W2CrFe (Fm-3m) was studied in MACE-MPA-0 (machine-learned potential), where its lowest optical phonon frequency at Γ (imaginary shown as negative) equals 146.1 cm⁻¹.
NaBO2 (Cmc2_1, #36) (-3% uniaxial strain along [010]) was studied in PET-OMat-S+D3(BJ) (machine-learned potential) (remark: doubtful: it relaxed to a cell whose proportions differ from the given one's by over 8%; without LO-TO splitting), where its maximum zone-center phonon frequency (no LO-TO splitting) equals 1439 cm⁻¹.
Within revPBE0, Sn4SSeTe2 (R3m, #160) (+1.2% biaxial strain in the (11-20) plane) is found to have a cell volume per atom of 30.9 A^3/atom.
Within DFT-r2SCAN, BaCu3 (R-3m, #166) is found to have a ρ0 × λ (∥ c) of 40.87 10⁻¹⁶ Ω m².
ZrZnGa2 (P4/mmm, #123) was studied in DFT-PBEsol, where its lowest optical phonon frequency at Γ (imaginary shown as negative) equals 122.2 cm⁻¹, its phonon resistivity ρph perpendicular to c at room temperature equals 7.606 micro-ohm cm, its c-axis ρe-ph at room temperature equals 6.935 micro-ohm cm, its electron-phonon mass enhancement parameter λ equals 0.221 and its electronic mean free path at room temperature equals 19.17 nm.
Sr2NiCuP2 (P-6m2, #187) was studied in DFT (LDA), where its electronic density of states near the Fermi level (within about 0.2 eV) equals 0.406 states/eV per atom.
Within DFT-r2SCAN, MgLa2Zn (P4/mmm, #123) is found to have a formation energy from the elements of -0.23 eV per atom.
WCrSi2C4 (P3m1, #156) was studied in DFT-PBEsol, where its aggregate shear-wave velocity VS equals 3.874 km s⁻¹ and its Debye temperature ΘD from the average sound velocity equals 581.0 K.